Calculated properties

crystal  space group  functional  remark  result
Er$_2$Te$_4$SO$_{14}$  P$\bar{1}$, No. 2  r2SCAN meta-GGA  -  electron effective mass at 18° from [101] 1.8 mₑ; electron effective mass at 15° from the b axis 2.2 mₑ; CB effective mass m$_e$* at 20° from the a* direction 6.2 mₑ
Na$_3$InS$_3$  C2/c, No. 15  r2SCAN+rVV10  -  effective mass of electrons 0.32 mₑ
NaTl3Mn2Cl9  P-3m1  r2SCAN+U+rVV10  -  volume 24.9 Å^3/atom
Ni$_3$RhSi$_2$  Pmc2$_1$, No. 26  r2SCAN meta-GGA  -  E$_{form}$ -0.63 eV/atom
Ca$_4$SbAsBr$_2$  P2/m, No. 10  r2SCAN+rVV10  -  volume 29.6 Å^3/atom
La$_3$NiCu  C2/m, No. 12  r2SCAN meta-GGA  -  avg. Bader vol. (La) 28.6 Å3; avg. Bader vol. (Ni) 23.7 Å3; avg. Bader vol. (Cu) 25.8 Å3
Sc$_3$BBi  Cmmm, No. 65  r2SCAN meta-GGA  -  avg. Bader vol. (Sc) 13.1 Å3; avg. Bader vol. (B) 22.5 Å3; avg. Bader vol. (Bi) 42.9 Å3
CaBiMn$_2$O$_6$  Pmn2$_1$, No. 31  r2SCAN+U  -  avg. Bader vol. (Ca) 11.3 Å3; avg. Bader vol. (Bi) 15.9 Å3; avg. Bader vol. (Mn) 7.0 Å3; avg. Bader vol. (O) 11.7 Å3
MgCo$_3$O$_6$  C2, No. 5  r2SCAN+U  -  E above hull 69 meV per atom; mass density 5.04 g/cm³
C17H18N2O  P-1  r2SCAN+rVV10  -  electron DOS effective mass 12 mₑ; effective density of states in the conduction band at room temperature 9.8e+20 cm⁻³; energy offset of the second conduction band from the first 0.01 eV; effective mass of holes 4.0 mₑ; m$_{dh}$* 4.0 mₑ; valence-band effective DOS at room temperature 2e+20 cm⁻³
Ti$_2$VAu  P4/mmm, No. 123  r2SCAN meta-GGA  -  net magnetic moment μ 0.00 μB per atom
ZnIn  Pm-3m  r2SCAN meta-GGA  -  Im ε$_{inter}$ at ħω = 3 eV 0.98; Im ε$_{inter}$ at ħω = 5 eV 0.25
Na$_3$Ca$_3$ReO$_8$  R$\bar{3}$m, No. 166  r2SCAN meta-GGA  -  magnitude of the Ca quadrupole coupling constant 6.37 MHz; highest zero-field quadrupole resonance frequency of the Ca nuclei 1.28 MHz; electric field gradient V$_{zz}$ at Re 4.48 ×10²¹ V/m²; EFG asymmetry parameter η at the Re site 0.00; magnitude of the Re quadrupole coupling constant 210 MHz; highest zero-field quadrupole resonance frequency of the Re nuclei 63.0 MHz
NaSm$_3$GeS$_7$  P6$_3$, No. 173  r2SCAN meta-GGA  -  ΔE(VB1–VB2) 0.00 eV
DyVB$_4$  Pbam, No. 55  r2SCAN meta-GGA  -  elastic stiffness constant C$_{44}$ 226 GPa; elastic stiffness constant C$_{55}$ 222 GPa; elastic stiffness constant C$_{66}$ 231 GPa
K2Bi2O5  P1  r2SCAN meta-GGA  -  electron DOS effective mass 2.1 mₑ; effective density of states in the conduction band at room temperature 7.5e+19 cm⁻³; energy offset of the second conduction band from the first 1.94 eV; effective mass of holes 8.8 mₑ; m$_{dh}$* 11 mₑ; valence-band effective DOS at room temperature 9.5e+20 cm⁻³
Sc$_2$Ni$_2$Rh$_4$P  I4/mmm, No. 139  r2SCAN meta-GGA  -  elastic stiffness constant C$_{11}$ 271 GPa; elastic stiffness constant C$_{12}$ 161 GPa; elastic stiffness constant C$_{13}$ 145 GPa; elastic stiffness constant C$_{33}$ 260 GPa; elastic stiffness constant C$_{44}$ 33.4 GPa; elastic stiffness constant C$_{66}$ 69.1 GPa
ZnPdP$_2$O$_7$  Imma, No. 74  r2SCAN meta-GGA  -  electron DOS effective mass 4.8 mₑ; effective density of states in the conduction band at room temperature 2.6e+20 cm⁻³; energy offset of the second conduction band from the first 0.34 eV; effective mass of holes 0.85 mₑ; m$_{dh}$* 3.0 mₑ; valence-band effective DOS at room temperature 1.3e+20 cm⁻³
Y$_{14}$Ge$_4$O$_{29}$F$_5$  P1, No. 1  r2SCAN meta-GGA  -  electron DOS effective mass 4.2 mₑ; effective density of states in the conduction band at room temperature 2.1e+20 cm⁻³; ΔE to next CB (same spin) 0.06 eV; exchange splitting between the conduction band minima of the two spin channels 4.09 eV; effective mass of holes 6.7 mₑ; m$_{dh}$* 3.9 mₑ
Ag$_3$FeF$_8$  P1, No. 1  r2SCAN+U  -  electric field gradient V$_{zz}$ at Fe -6.02 ×10²¹ V/m²; EFG asymmetry parameter η at the Fe site 0.21
VBO4  P-1  r2SCAN meta-GGA  -  electron DOS effective mass 10 mₑ; effective density of states in the conduction band at room temperature 8.3e+20 cm⁻³; energy offset of the second conduction band from the first 0.03 eV; effective mass of holes 5.9 mₑ; m$_{dh}$* 5.2 mₑ; valence-band effective DOS at room temperature 3e+20 cm⁻³
Bi$_2$BrF$_5$  Immm, No. 71  r2SCAN shifted to the HSE06 gap  -  RI (long-wavelength limit) 2.01; electronic dielectric constant 4.04; optical constant n at 589 nm 2.07; long-wavelength birefringence 0.268; 589 nm birefringence 0.319; Abbe number (ν$_d$) 23
Mg$_3$TiPd$_2$  Fd$\bar{3}$m, No. 227  r2SCAN meta-GGA  -  real relative permittivity (n² − k²) at 633 nm -1.7; ε$_2$ at 633 nm 26
TiMo$_5$  Cmmm, No. 65  r2SCAN meta-GGA  -  density of states at the Fermi energy 0.55 per eV per atom
La$_2$Pd$_3$Ge$_5$  Ibam, No. 72  r2SCAN meta-GGA  -  density of states at the Fermi energy 0.36 per eV per atom
K2LiGa3F12  R-3m  r2SCAN meta-GGA  -  2p-projected electron count per F site in the occupied bands 5.7; normalized first moment of the occupied F 2p projected density of states about the VBM -1.57 eV
Ac$_2$AlN$_3$  Cmce, No. 64  r2SCAN meta-GGA  -  volume 16.9 Å^3/atom
SrMg$_2$Sn$_2$  P2$_1$/m, No. 11  HSE06 hybrid DFT  -  computed E$_{gap}$ 0.00 eV
YSbBr$_6$  C2, No. 5  r2SCAN+rVV10 shifted to the HSE06 gap  -  threshold energy for direct absorption of 1 per micrometer 3.84 eV; computed optical absorption onset relative to E$_g$ 0.09 eV; threshold energy for direct absorption of 10 per micrometer 3.94 eV; direct-transition absorption coefficient α(589 nm) 0.00 per μm; ideal solar conversion efficiency of a 0.5 micron thick PV cell without phonon-assisted absorption 0.2 %
CaTi$_2$O$_5$  Pbam, No. 55  HSE06 hybrid DFT  -  computed E$_{gap}$ 4.29 eV
Y$_3$Ru$_2$Cu  P4/mmm, No. 123  r2SCAN meta-GGA  metallic, and in good metals electrons carry most of the heat  κ$_e$ (Wiedemann–Franz, 300 K) 57 W m-1 K-1; K/μ 2.31; speed of sound (longitudinal) 4.55 km s⁻¹; S-wave velocity V$_S$ 2.38 km s⁻¹; average sound velocity 2.66 km s⁻¹; Debye temperature θ$_D$ 292 K; theoretical minimum κ$_L$ 0.70 W m-1 K-1
Mn$_3$O$_2$F$_4$  P2$_1$/c, No. 14  r2SCAN+U  -  minimum manganese–oxygen bond distance d$_{min}$ 1.89 Å; minimum manganese–fluorine bond distance d$_{min}$ 1.99 Å